Computed values

scandium telluride Sc5Te3 (space group P6_3/mcm) by r2SCAN+rVV10 → density 5.60 g/cm³, E_compound − E_competing phases 102 meV/atom, cohesive energy of the solid 4.50 eV atom⁻¹, DOS(E_F) 0.55 per eV per atom
Cs2Te (space group Pnma) by HSEsol → calculated minimum direct band gap 2.56 eV, calculated E_g (with SOC) 2.40 eV, density 4.30 g/cm³, E_compound − E_competing phases 8 meV/atom [lab value: band gap = 3.2 eV (p-type), band gap = 3.3 eV, density = 4.3 g/cm³ (pycnometric)]
strontium hafnium oxide Sr6HfO8 (space group Fm-3m) by r2SCAN → κ_L along a at 300 K (BTE, r2SCAN) 4.83 W/(m·K), κ_lat,b (300 K, BTE, r2SCAN) 4.83 W/(m·K), lattice contribution to the c-axis thermal conductivity at 300 K from Boltzmann transport theory at the r2SCAN level 4.83 W/(m·K), κ-weighted median phonon MFP (r2SCAN, BTE, 300 K) 44.1 nm, isotopically pure average lattice thermal conductivity at 300 K (r2SCAN, BTE) 4.85 W/(m·K), Γ_4ph/Γ_total of heat-carrying phonons at 300 K (r2SCAN, BTE) 4.7 %
Y3Te2S2 (space group C2/m) by r2SCAN → density 4.95 g/cm³, E_compound − E_competing phases 36 meV/atom, cohesive energy of the solid 5.27 eV atom⁻¹, DOS(E_F) 0.26 per eV per atom
Ca3SiO(100) surface (space group Pnma) by r2SCAN → surface energy σ 0.84 J m-2
bismuth indium selenide Bi3InSe6 (space group R3m) by r2SCAN → ion-clamped dielectric constant (r²SCAN) 13.88
indium telluride InTe (space group P6_3/mmc) by r2SCAN+rVV10 → lattice thermal conductivity along the most conductive direction at 300 K (BTE, r2SCAN) 7.66 W/(m·K)
zinc tin selenide Zn2SnSe4 (space group I-42m) by r2SCAN+rVV10 → magnetization M 0.00 Bohr magnetons per atom
ordered Hf0.5Zr0.5O2(1-11) surface (space group P-1) by r2SCAN → ionization energy 6.87 eV
lutetium titanium tantalum oxide LuTiTaO6 (space group P2_1/c) by HSE06 → phonon thermal conductivity along a at 300 K from the BTE with HSE06 force constants 3.99 W/(m·K), κ_L along b at 300 K (BTE, HSE06) 2.69 W/(m·K), lattice part of the thermal conductivity parallel to c at 300 K (Boltzmann transport theory, HSE06 hybrid DFT) 2.39 W/(m·K), phonon mean-free-path at a normalised accumulated thermal conductivity of 0.5 at 300 K (Peierls–Boltzmann equation, HSE06) 22.3 nm, mean lattice contribution to the thermal conductivity at 300 K with all elements monoisotopic (Boltzmann equation, HSE06) 3.03 W/(m·K), four-phonon scattering rate normalized to the total rate for heat-carrying phonons at 300 K (BTE at the HSE06 level) 8.0 %
PrBi3Se6 (space group P21/m), (10-1) surface by r2SCAN+rVV10 → surface energy σ 0.36 J m-2
γ-Y2Si2O7 (space group P2_1/c) by r2SCAN → ΔE_f -3.50 eV atom⁻¹